1. the aqueous equilibrium [Al(C4H5O6)(H2O)4]²⁺ ⇌ [Al(C4H4O6)(H2O)4]⁺ + H⁺, ligand, in any protonation state: L-tartrate: ωB97M-V/SMD//B3LYP-D4 with 12 explicit outer waters (remark: this method missed its lab check; the method's mean absolute error on like measurements is 1.6 log units) pKa value at 25 °C 0.2, standard Gibbs free energy change for the reaction at 25 °C 0.9 kJ mol⁻¹
2. reaction [Ti(OH)(H2O)5]³⁺ ⇌ [TiO(H2O)5]²⁺ + H⁺ in aqueous solution: r2SCAN-D4/SMD//B3LYP-D4 with no outer waters and a literature proton hydration energy (remark: the same calculation in ωB97M-V/SMD missed its lab check; the method's mean absolute error on like measurements is 4.0 log units) pKa value at 25 °C -15.2
3. acid dissociation [Mg(OH)(H2O)5]⁺ ⇌ [Mg(OH)2(H2O)4] + H⁺ in water: PBE0-D3(BJ)/SMD//B3LYP-D4 with no outer waters and a literature proton hydration energy (remark: the same calculation in ωB97M-V/SMD missed its lab check; the method's mean absolute error on like measurements is 4.1 log units) pKa value at 25 °C 17.8
4. the aqueous equilibrium [Co(OH)(H2O)5]⁺ ⇌ [Co(OH)2(H2O)4] + H⁺: ωB97M-V/SMD//B3LYP-D4 with no outer waters and a literature proton hydration energy (remark: this method missed its lab check; the method's mean absolute error on like measurements is 4.1 log units) pKa value at 25 °C 11.4, standard Gibbs free energy change for the reaction at 25 °C 64.9 kJ mol⁻¹
5. the aqueous equilibrium [Ni(C2H7NO)(H2O)4]²⁺ ⇌ [Ni(C2H6NO)(H2O)4]⁺ + H⁺, ligand, in any protonation state: ethanolamine: r2SCAN-D4/SMD//B3LYP-D4 with 12 explicit outer waters (remark: the same calculation in ωB97M-V/SMD missed its lab check; the method's mean absolute error on like measurements is 2.6 log units; a structure keeps a stray imaginary mode) pKa value at 25 °C 5.3
6. [Ru(C3H4N2)(H2O)5]²⁺(aq) ⇌ [Ru(C3H4N2)(OH)(H2O)4]⁺(aq) + H⁺(aq), ligand, in any protonation state: pyrazole: ωB97M-V/SMD//B3LYP-D4 with 12 explicit outer waters plus a DLPNO-CCSD(T) correction found without them (remark: the same calculation in ωB97M-V/SMD missed its lab check; the method's mean absolute error on like measurements is 1.9 log units) pKa value at 25 °C 8.3
7. loss of H⁺ from the C2H5N4⁺ cation to give neutral C2H4N4 in water, ligand, in any protonation state: 3-amino-1,2,4-triazole: LC-ωPBE-D3(BJ)/SMD//B3LYP-D4 with no outer waters and a literature proton hydration energy (remark: the same calculation in ωB97M-V/SMD missed its lab check; the method's mean absolute error on like measurements is 3.8 log units) pKa value at 25 °C 6.2
8. ionic dissociation of C2H3N3 in liquid H2O yielding C2H2N3⁻ + H⁺, ligand, in any protonation state: 1,2,3-triazole: PBE0-D3(BJ)/SMD//B3LYP-D4 with 12 explicit outer waters (remark: the method's mean absolute error on like measurements is 1.6 log units) pKa value at 25 °C 7.9
9. [Ce(OH)3(H2O)4]⁺ = [Ce(OH)4(H2O)2] + H2O + H⁺ (aqueous): ωB97M-V/SMD//B3LYP-D4 with no outer waters and a literature proton hydration energy (remark: this method missed its lab check; the method's mean absolute error on like measurements is 4.1 log units) pKa value at 25 °C 5.2, standard Gibbs free energy change for the reaction at 25 °C 29.4 kJ mol⁻¹
10. aqueous equilibrium [MoO2(C6H4O2)(OH)(H2O)]⁻ ⇌ [MoO3(C6H4O2)]²⁻ + H2O + H⁺, ligand, in any protonation state: catecholate: PBE0-D3(BJ)/SMD//B3LYP-D4 with 12 explicit outer waters (remark: the same calculation in ωB97M-V/SMD missed its lab check; the method's mean absolute error on like measurements is 2.2 log units) pKa value at 25 °C 3.6
11. [SrCl(H2O)7]⁺ = [SrCl(OH)(H2O)5] + H2O + H⁺ (aqueous): r2SCAN-D4/SMD//B3LYP-D4 with 12 explicit outer waters (remark: the same calculation in ωB97M-V/SMD missed its lab check; the method's mean absolute error on like measurements is 2.6 log units) pKa value at 25 °C 12.6
12. acid dissociation [Zn(H3SiO4)(H2O)5]⁺ ⇌ [Zn(H3SiO4)(OH)(H2O)4] + H⁺ in water, ligand, in any protonation state: silicate: LC-ωPBE-D3(BJ)/SMD//B3LYP-D4 with no outer waters and a literature proton hydration energy (remark: the same calculation in ωB97M-V/SMD missed its lab check; the method's mean absolute error on like measurements is 4.1 log units) pKa value at 25 °C 11.0
13. the aqueous equilibrium [Y(HO2)2(H2O)5]⁺ ⇌ [Y(HO2)2(OH)(H2O)3] + H2O + H⁺, ligand, in any protonation state: peroxide: ωB97M-V/SMD//B3LYP-D4 with no outer waters and a literature proton hydration energy (remark: this method missed its lab check; the method's mean absolute error on like measurements is 4.1 log units) pKa value at 25 °C 9.3, standard Gibbs free energy change for the reaction at 25 °C 52.9 kJ mol⁻¹
14. loss of H⁺ from the C2H6NO2⁺ cation to give neutral C2H5NO2 in water, ligand, in any protonation state: acetohydroxamate: PBE0-D3(BJ)/SMD//B3LYP-D4 with 12 explicit outer waters (remark: the method's mean absolute error on like measurements is 1.6 log units) pKa value at 25 °C -0.2
15. [Fe(C3H4N2)(H2O)5]²⁺(aq) ⇌ [Fe(C3H4N2)(OH)(H2O)4]⁺(aq) + H⁺(aq), ligand, in any protonation state: imidazole: ωB97M-V/SMD//B3LYP-D4 with no outer waters and a literature proton hydration energy (remark: this method missed its lab check; the method's mean absolute error on like measurements is 4.1 log units) pKa value at 25 °C 8.7, standard Gibbs free energy change for the reaction at 25 °C 49.6 kJ mol⁻¹
16. acid dissociation [Zr(OH)3(H2O)3]⁺ ⇌ [Zr(OH)4(H2O)2] + H⁺ in water: ωB97M-V/SMD//B3LYP-D4 with 12 explicit outer waters plus a DLPNO-CCSD(T) correction found without them (remark: the same calculation in ωB97M-V/SMD missed its lab check; the method's mean absolute error on like measurements is 1.9 log units) pKa value at 25 °C 6.2
17. reaction [Ru(NH3)4(H2O)2]³⁺ ⇌ [Ru(NH3)4(OH)(H2O)]²⁺ + H⁺ in aqueous solution: ωB97M-V/SMD//B3LYP-D4 with 12 explicit outer waters (remark: this method missed its lab check; the method's mean absolute error on like measurements is 1.6 log units) pKa value at 25 °C 3.1, standard Gibbs free energy change for the reaction at 25 °C 17.7 kJ mol⁻¹
18. deprotonation of [As(H2PO4)(OH)2] to [As(HPO4)(OH)2]⁻ and H⁺ in aqueous solution, ligand, in any protonation state: phosphate: PBE0-D3(BJ)/SMD//B3LYP-D4 with 12 explicit outer waters (remark: the same calculation in ωB97M-V/SMD missed its lab check; the method's mean absolute error on like measurements is 2.2 log units) pKa value at 25 °C -0.1
19. the aqueous equilibrium [Co(C3H4N2)(H2O)5]²⁺ ⇌ [Co(C3H4N2)(OH)(H2O)4]⁺ + H⁺, ligand, in any protonation state: pyrazole: LC-ωPBE-D3(BJ)/SMD//B3LYP-D4 with no outer waters and a literature proton hydration energy (remark: the same calculation in ωB97M-V/SMD missed its lab check; the method's mean absolute error on like measurements is 4.1 log units) pKa value at 25 °C 11.1
20. ionic dissociation of C6H15NO3 in liquid H2O yielding C6H14NO3⁻ + H⁺, ligand, in any protonation state: triethanolamine: ωB97M-V/SMD//B3LYP-D4 with no outer waters and a literature proton hydration energy (remark: this method missed its lab check; the method's mean absolute error on like measurements is 3.0 log units) pKa value at 25 °C 19.0, standard Gibbs free energy change for the reaction at 25 °C 108.3 kJ mol⁻¹
21. aqueous equilibrium [Cu(C6H5O7)(H2O)3]⁻ ⇌ [Cu(C6H5O7)(OH)(H2O)]²⁻ + H2O + H⁺, ligand, in any protonation state: citrate: ωB97M-V/SMD//B3LYP-D4 with no outer waters and a literature proton hydration energy (remark: this method missed its lab check; the method's mean absolute error on like measurements is 4.1 log units) pKa value at 25 °C 7.7, standard Gibbs free energy change for the reaction at 25 °C 44.0 kJ mol⁻¹
22. the aqueous equilibrium [MoO3(H3SiO4)]⁻ ⇌ [MoO3(H2SiO4)]²⁻ + H⁺, ligand, in any protonation state: silicate: DLPNO-CCSD(T)/CBS//B3LYP-D4 plus ωB97M-V/SMD solvation with no outer waters and a literature proton hydration energy (remark: the same calculation in ωB97M-V/SMD missed its lab check; the method's mean absolute error on like measurements is 4.4 log units) pKa value at 25 °C 16.5
23. formation of [WO2(HPO4)(OH)2(H2O)]²⁻(aq) and H⁺(aq) from [WO2(HPO4)(OH)(H2O)2]⁻(aq), ligand, in any protonation state: phosphate: ωB97M-V/SMD//B3LYP-D4 with 12 explicit outer waters plus a DLPNO-CCSD(T) correction found without them (remark: the same calculation in ωB97M-V/SMD missed its lab check; the method's mean absolute error on like measurements is 1.9 log units) pKa value at 25 °C 5.5
24. formation of [GeF4(OH)2]²⁻(aq) and H⁺(aq) from [GeF4(OH)(H2O)]⁻(aq): ωB97M-V/SMD//B3LYP-D4 with no outer waters and a literature proton hydration energy (remark: this method missed its lab check; the method's mean absolute error on like measurements is 4.1 log units) pKa value at 25 °C 5.7, standard Gibbs free energy change for the reaction at 25 °C 32.3 kJ mol⁻¹